First-principles data

## Al-terminated NiAl(100) surface with one Al atom at 2.9 Å depth replaced by Ir
rev-vdW-DF2 results
remark: this method missed its lab check on pure metals
E_seg (vs. equivalent site 5.7 Å deep, negative when this site is preferred): -0.70 eV

## Hf (P6₃/mmc), ruthenium on a hafnium site at an I2-type (0001) stacking fault
RPBE on r2SCAN geometries results
remark: not checked against measurements; a lower structure may be missing
E_seg at the site nearest the fault plane, negative for binding: 0.012 eV
segregation energy at the lowest-energy site near the fault (negative = bound): -0.146 eV

## Ti (P6₃/mmc), substitutional Mg on the Ti site at the maximum of the generalized stacking fault energy (GSFE) curve for 1/3[-12-10] slip on the (10-10) plane
RPBE on r2SCAN geometries results
remark: not checked against measurements
E_seg at the site nearest the fault plane, negative for binding: -0.093 eV
segregation energy at the lowest-energy site near the fault (negative = bound): -0.084 eV

## Pt (Fm-3m), substitutional Os on the Pt site at the maximum of the generalized stacking fault energy (GSFE) curve for 1/6[11-2] slip on the (111) plane
RPBE on r2SCAN geometries results
remark: not checked against measurements
E_seg at the site nearest the fault plane, negative for binding: 0.023 eV
segregation energy at the lowest-energy site near the fault (negative = bound): -0.034 eV

## Pd in place of one Si atom 2.1 Å below the Sc-terminated ScSi(010) surface, axes c < a < b
r2SCAN+rVV10 on rescaled rev-vdW-DF2 geometries results
remark: the same calculation in rev-vdW-DF2 missed its lab check on pure metals; reference state: run without spin, though it may be magnetic
E_seg (vs. equivalent site 5.4 Å deep, negative when this site is preferred): -0.17 eV

## Re (P6₃/mmc), F on an interstitial site at the deformation-type I2 stacking fault on (0001)
RPBE on r2SCAN geometries results
remark: not checked against measurements
segregation energy for the most stable site in the planar fault, with negative values meaning binding: -0.876 eV